DFT results

When a free-standing 2D crystal of cobaltous bromide (using the CoCl2 cell parameters) is calculated with DFT-PBEsol, the work function is 5.41 eV.
When GeSi4Sn3 (space group Cm, no. 8) is calculated with DFT (r2SCAN), the density of electronic states g(E) within roughly 0.2 eV on either side of the Fermi level is 0.086 states/eV per atom.
When CFe2In2Se (space group P4mm, no. 99) is calculated with PET-OMat-S (machine-learned potential), the formation enthalpy is 0.05 eV atom⁻¹.
We ran revPBE on GeSb2Se2Te2 (space group I-4m2, no. 119) and found that its formation enthalpy is -0.06 eV atom⁻¹.
When MgO3Zn2 (space group P3m1, no. 156) is calculated with DFT (r2SCAN), the lattice parameter a is 3.253 Å, the lattice constant c is 15.52 Å, the ρ is 4.742 g cm⁻³ and the average nearest-neighbor distance is 1.972 Å.
When AsClCuIn (space group R3m, no. 160) is calculated with PBEsol+D3(BJ) (remark: doubtful), the density of electronic states g(E) within roughly 0.2 eV on either side of the Fermi level is 0.461 states/eV per atom.
When AlCTaTi (space group P6_3mc, no. 186) is calculated with MACE-MPA-0 (machine-learned potential), the energy difference ΔE with respect to the P-3m1 arrangement having 0% dissimilar-atom pairs is -10.96 meV per atom.
We ran DFT-PBE on Au4BiPb (space group F-43m, no. 216) (biaxial ε_∥ = +1.6%, (001) plane) (remark: doubtful) and found that its strain energy E_s is 1.218 meV per atom.